DFT results

ordered Mg₀.₆Zn₀.₄O [C2/m, No. 12], neutral vacancy on the Mg sublattice (VMg) (site 2 of 2), cell size N_atoms = 30 by LDA -> mean outward shift of the defect site's first shell of neighbours 0.150 Å, largest shift of a host atom 0.185 Å
NbTi₃O₈ [Cmmm, No. 65] by r²SCAN -> lattice constant a 6.569 Å, lattice constant b 6.619 Å, lattice constant c 5.972 Å
InAlPAs [R3m, No. 160], Sn substituting for In (SnIn), substituted fraction x = 1/7 by PBEsol -> substitution energy 1.13 eV
Ta2VC3 [Immm] by PBE -> density of states within about 0.2 eV of the Fermi level 0.444 states/eV per atom
Ti4C3N [Pm-3m] by PBEsol -> density of states within about 0.4 eV of the Fermi level 0.227 states/eV per atom, shear modulus (Hill average) 207.9 GPa, Young's modulus (Hill average) 499.3 GPa, highest zone-centre vibration of the computed cell 606.1 cm⁻¹, energy of mixing from TiN and TiC in the Fm-3m structure -33.85 meV/atom, Poisson's ratio (Hill average) 0.201
Co2AgPd [P2/m] by PBE -> net moment 0.96 μB/atom
InBi (indium bismuthide) [F4̄3m, No. 216] by MACE-MPA-0 (machine-learned potential) -> energy of formation 0.02 eV/atom
Ge7Si [P3m1], P substituting for Si, 1 in 4 by HSEsol -> calculated gap between filled and empty levels 0.000 eV